First-principles data

Cp ligand loss, Al(N(CH₃)₂)2(C5H5)(ads) → Al(N(CH₃)₂)2(ads) + C5H5(ads), on the Al-terminated Ni₂Al₃(101̄1) surface was studied in optB88-vdW//rev-vdW-DF2 (remark: the same calculation in rev-vdW-DF2 missed its lab check), where its energy of the transition state relative to the gas-phase reactant equals -2.78 eV.

Within RPBE, P on Si's site near Si on Ni's site in NiSi₂ (space group Fm3̄m, no. 225) (remark: not checked against measurements; the real crystal may never be dilute in its defects) is found to have a formation energy relative to that of P on Ni's site of -0.13 eV.

Cr on Al's site in TiAl3 (space group I4/mmm) (the lowest of the inequivalent sites, rich limits set by the pure elements or spontaneous vacancies, ignoring other compounds) was studied in r²SCAN (remark: not checked against measurements), where its solution energy (Ti-rich, Cr from bulk Cr) equals 0.72 eV and its solution energy (Al-rich, Cr from bulk Cr) equals 1.30 eV.

the gas-phase ligand-exchange reaction TaHBr₄ + BH₃ → TaH₂Br₃ + BH₂Br was studied in ωB97X-D3(BJ), where its Ta-H distance (new bond in the first product) equals 1.74 Å, its Ta-H Mayer bond order (new bond in the first product) equals 0.97, its Hirshfeld charge on the Ta in the first product equals 0.48 e, its B-Br distance (new bond in the second product) equals 1.89 Å, its B-Br Mayer bond order (new bond in the second product) equals 1.34 and its Hirshfeld charge on the B in the second product equals 0.15 e.

SiH₃SiH₂ on Si-terminated Mo₃Si(110) with 14.8 preadsorbed Si atoms per nm² (1.35 nm² cell) was studied in optB88-vdW//rev-vdW-DF2 (remark: the same calculation in rev-vdW-DF2 missed its lab check on clean surfaces; the layer has a lower arrangement that the search missed), where its formation energy (against SiH4(g) and H2(g)) equals -0.70 eV.

A missing oxygen atom complexed with interstitial hydrogen in ZrHfO₄ (space group Pc, no. 7) (on the O site with 1 Hf + 2 Zr neighbours at a mean 2.11 Å, net spin 0 μB at charge +1 and 1 μB at charge 0) was studied in r²SCAN (remark: one charge is never the lowest (negative U); such energies were too low in their lab check), where its vertical photoionization energy (electron release from charge 0) equals 1.20 eV.

Within HISS, the Cl_O defect in amorphous InGaZnO₄ with a low mass density of 4.75 g cm⁻³ (at an O site originally bonded to Zn at 1.95 Å, Zn at 2.00 Å, Zn at 2.05 Å, In at 2.06 Å) (remark: a learned potential made the glass; not checked against measurements; one site in one model; includes a lasting rearrangement of the glass) is found to have a Fermi level, counted upwards from the conduction band minimum, at which the ion takes two electrons and parts into a neutral O vacancy and a distant ion (charge +1) of -0.02 eV.

An O atom (bonded to 4 Zn; 2.89 Å from the defect) at an O vacancy holding two H (charge 0; as two H on metals; the missing O was bonded to 4 Zn; nearest metals Zn at 1.7 Å, Zn at 2.0 Å, Zn at 2.5 Å, Zn at 3.1 Å and Zn at 3.4 Å) in a-In-Zn-O (cation ratio In:Zn = 1:3) was studied in r²SCAN (remark: such values missed their lab check; a learned potential made the glass; includes a lasting rearrangement of the glass), where its quadrupole coupling C_Q of ¹⁷O equals 1.73 MHz and its field-gradient asymmetry η equals 0.60.

A surface Co atom (bonded to 9 Co, and to Al of the adsorbate; level with the adsorbate-free surface's top heavy atom; one of 3 alike) beside reacted AlMeCl2 (split into CH3Al (on Co) and 2 × Cl (on Co)) on bare Co(0001) surface (coverage 1.19 per nm²) was studied in RPBE ΔSCF on r2SCAN+rVV10 geometries (remark: its lab check passed, but had no case like this; its calibration, in a metal, may not carry over; other products may be lower; about the mean of a spin-split line), where its core-level Co 2p3/2 binding energy (from the Fermi level, calibrated to one measured line) equals 778.19 eV.

a 6-atom Ni cluster on bare wurtzite ZnO(10-10) (lowest heaped or upright form) was studied in r2SCAN+rVV10, where its shortest Ni-Ni distance within the cluster equals 2.23 Å, its shortest distance to a surface O atom equals 1.86 Å, its net Bader charge on the cluster equals 0.87 e, its net Hirshfeld spin moment on the cluster equals 5.5 μB and its adhesion energy against the free cluster frozen in this shape (positive if bound) equals 8.23 eV.

rhombohedral (R3m) InGaZnO₄ in which 4% of the In is replaced by Ta ([Ta] = 4.9×10²⁰ cm⁻³) (crystal with Ga and Zn in separate layers, periodic array of neutral dopants, at the undoped r2SCAN lattice, no spin-orbit coupling) was studied in r²SCAN (remark: the same calculation in HSE06 missed its lab check), where its calculated change in the band gap (undoped host with as many electrons in jellium) equals -0.002 eV, its rise of the absorption edge (undoped host with as many electrons in jellium) equals 1.145 eV, its optical effective mass (undoped host with as many electrons in jellium) equals 0.413 m_e and its unscreened plasma energy (undoped host with as many electrons in jellium) equals 1.81 eV.

gaseous Mg(SiMe3)2 (name: bis(trimethylsilyl)magnesium) was studied in PBE0-D3(BJ)//ωB97X-D3(BJ) (remark: not checked against measurements), where its vertical ionization energy equals 6.95 eV, its adiabatic ionization energy equals 6.41 eV, its adiabatic electron affinity equals 0.57 eV and its anion vertical detachment energy equals 1.17 eV.

O on C's site in C (space group Fd-3m) (charge -2) was studied in r2SCAN + T-matrix (remark: not checked against measurements), where its lowest resonant phonon-scattering frequency (sharp or broad, from the scattering phase shifts) equals 8.4 THz.

Within r2SCAN+rVV10 on rescaled rev-vdW-DF2 geometries, one Ta atom filling a single Co vacancy 3.8 Å beneath the Co/Si-terminated (110) facet of CoSi₂ (remark: the same calculation in rev-vdW-DF2 missed its lab check on pure metals; metastable, as the impurity lies lower away from the site) is found to have a substitution energy (Ta taken from solid Ta, Co returned to ferromagnetic solid Co) of 2.47 eV.

Within rev-vdW-DF2, the band of the antisymmetric N-C stretch of CH3 bonded to N (the highest in wavenumber of 3 such; one mode per cell) at the reacting site after the step Ti(NMe2)4 → Ti(NMe2)3* + NMe2* on pristine Ir(111) (1.0 nm² cell) (remark: not checked against measurements; the product may have lower forms) is found to have an infrared intensity (per cell, field normal to the surface) of 2.2 km/mol.

Within PBE0-D3(BJ) on r2SCAN+rVV10 geometries, one NO molecule in methyl-terminated OSG (SiCOH) with Me/Si = 1.0 (Si₂₂C₂₂O₃₃H₆₆ cell) (at one cell's lowest site, centred 1.07 Å from the nearest atom of the undisturbed glass, closest contact O to H 2.72 Å) (remark: not checked against measurements; the glass is a bond-switching model; the search can miss sites where the gas takes an electron or reacts) is found to have a solution energy (from the free gas, negative if bound) of -0.22 eV.